Calculated properties

DFT (PBEsol) gives a (010)-oriented surface of Fe2Pt2PdNi in Cm (3.8 Å slab) a surface energy of 2.30 J/m2.
DFT (PBEsol) predicts that a (0001)-oriented surface of hexagonal YH3O3 (5.2 Å slab) has a surface energy of 0.77 J/m2.
r2SCAN meta-GGA predicts that a (11-20)-oriented surface of Ta3Cu2Al3 in P3m1 (8.7 Å slab) has a surface energy of 1.78 J/m2.
DFT (PBEsol) gives a (001)-oriented surface of AgCu4 in C2/m (4.1 Å slab) a surface energy of 1.87 J/m2.
WC gives a (110)-oriented surface of In2SnSe in I-42d (6.7 Å slab) (remark: doubtful: it includes the strain energy of another functional's geometry) a surface energy of 0.43 J/m2.
SevenNet-0 (machine-learned potential) predicts that a (100)-oriented surface of MoPtNi2 in I-4m2 (3.6 Å slab) has a surface energy of 2.22 J/m2.
SevenNet-l3i5+D3(BJ) (machine-learned potential) gives a (11-20)-oriented surface of YCuS2 in P3m1 (3.9 Å slab) a surface energy of 0.82 J/m2.
DFT-LDA gives a (100)-oriented surface of InSn3Bi in P2_1/m (7.7 Å slab) (remark: doubtful: it includes the strain energy of another functional's geometry) a surface energy of 0.44 J/m2.
DFT-LDA gives a (110)-oriented surface of Pb2Sn2SSe3 in P4mm (6.0 Å slab) (remark: doubtful: it includes the strain energy of another functional's geometry) a surface energy of 0.29 J/m2.
DFT (PBEsol) gives a (110)-oriented surface of Ta2WMo in P4/mmm (4.5 Å slab) a surface energy of 3.10 J/m2.
LAK gives a (010)-oriented surface of Pb3S2Te in C2/c (19.5 Å slab) (remark: doubtful: it includes the strain energy of another functional's geometry) a surface energy of 0.27 J/m2.
DFT-LDA predicts that a (11-20)-oriented surface of calcium hafnium oxide in R-3 (8.3 Å slab) (remark: doubtful: it includes the strain energy of another functional's geometry) has a surface energy of 1.52 J/m2.
DFT-LDA gives a (10-10)-oriented surface of VMoSi in P-62m (5.7 Å slab) (remark: doubtful: it includes the strain energy of another functional's geometry) a surface energy of 2.98 J/m2.
AM05 predicts that a (10-10)-oriented surface of LuCuIn in P-62m (6.3 Å slab) (remark: doubtful: it includes the strain energy of another functional's geometry) has a surface energy of 1.70 J/m2.
PET-OMat-S (machine-learned potential) gives the (010) surface of Sc2IrCoGa4 in Amm2 (4.1 Å film) a surface energy of 1.42 J/m2.
r2SCAN+rVV10 gives a (001)-oriented surface of SrPdSi in P2_13 (9.7 Å slab) (remark: doubtful: it includes the strain energy of another functional's geometry) a surface energy of 1.29 J/m2.
HSE06 hybrid DFT gives a (0001)-oriented surface of Ta3Mo4 in R-3m (6.5 Å slab) (remark: doubtful: it includes the strain energy of another functional's geometry) a surface energy of 3.95 J/m2.
PET-MAD-S 1.6 (machine-learned potential) predicts that the (010) surface of CdZnS2 in Cm (3.9 Å film) has a surface energy of 0.40 J/m2.
rMS-RPBEl predicts that the (111) surface of RhIn2 in Fm-3m (7.2 Å film) has a surface energy of 0.84 J/m2.
r2SCAN meta-GGA predicts that a (10-10)-oriented surface of HfZr2 in P6/mmm (8.6 Å slab) has a surface energy of 2.12 J/m2.
r2SCAN meta-GGA gives a (100)-oriented surface of CaCu2Al2 in P4/nmm (6.2 Å slab) a surface energy of 1.19 J/m2.
r2SCAN meta-GGA predicts that a (10-10)-oriented surface of SrSn2Se3 in P-3m1 (7.4 Å slab) (remark: doubtful: it includes the strain energy of another functional's geometry) has a surface energy of 0.42 J/m2.
r2SCAN meta-GGA gives a (010)-oriented surface of SrAu2SnS4 in I222 (11.4 Å slab) a surface energy of 0.38 J/m2.
vdW-DF predicts that a (110)-oriented surface of BaCaCdPAs in Cmc2_1 (12.7 Å slab) (remark: doubtful: it includes the strain energy of another functional's geometry) has a surface energy of 0.93 J/m2.
DFT (PBEsol) predicts that a (0001)-oriented surface of V2Mo2Al3 in R-3m (6.1 Å slab) has a surface energy of 2.27 J/m2.
r2SCAN meta-GGA predicts that a (10-10)-oriented surface of AgMnSe2 in P-3m1 (6.5 Å slab) has a surface energy of 0.37 J/m2.
SevenNet-l3i5 (machine-learned potential) gives the (100) surface of HoNi2Ge2 in I4/mmm (4.0 Å film) (remark: not the ground state) a surface energy of 1.12 J/m2.
r2SCAN meta-GGA gives a (010)-oriented surface of Ca3Cu2O5 in Immm (7.6 Å slab) a surface energy of 1.27 J/m2.
DFT-LDA predicts that a (100)-oriented surface of Al5PSb4 in I-4 (19.0 Å slab) (remark: doubtful: it includes the strain energy of another functional's geometry) has a surface energy of 1.06 J/m2.
HSE06 hybrid DFT predicts that a (110)-oriented surface of Y4ScSe4 in I4/m (6.2 Å slab) (remark: doubtful: it includes the strain energy of another functional's geometry) has a surface energy of 0.71 J/m2.
MACE-MPA-0 (machine-learned potential) gives the (11-20) surface of Ba5Sr2Au2 in P-3m1 (8.9 Å film) a surface energy of 0.30 J/m2.
HSEsol+SOC gives a (010)-oriented surface of NbCuSn in Pnma (3.9 Å slab) (remark: doubtful: it includes the strain energy of another functional's geometry) a surface energy of 1.66 J/m2.